Computed values

TiRh₂Zn (space group P4/mmm, #123) was studied in LDA, where its formation energy from the elements equals -0.76 eV/atom.